[PBEsol ΔSCF on r²SCAN+rVV10 geometries] clean RuAl(110) slab, surface Ru atom (bonded to 6 Al and 4 Ru, and to 2 C of the adsorbate; 0.2 Å above the adsorbate-free surface's top heavy atom; one of 2 alike) beside reacted Mo(CO)6 (split into C5MoO5 (on Al and Ru) and CO (on Al and Ru)), adsorbate coverage of 1.00 per nm² (remark: its lab check passed, but had no case like this; other products may be lower): Ru 3d5/2 core-level shift with respect to the substrate line = 0.43 eV